* triclinic Sr16Y7Bi8TiO48 (P1): r2SCANh (remark: the magnetic order is undecided) total magnetic moment per atom 0.01 μ_B/atom
* monoclinic Na3CdRh8O16 (sodium cadmium rhodium oxide) (Pm), neutral v(O): r²SCAN change in total cell magnetization due to one vacancy -1.12 Bohr magnetons
* Hf2NbPb (P4/mmm), (001) surface: RPA, on RPBE's structures RPA adsorption energy of CO -2.73 eV
* Ba3In2P4 (C2/c), interstitial H: the study of a defect (r2SCAN+rVV10, against HSE06's band edges) defect formation energy at mid-gap under the most favorable growth conditions 0.93 eV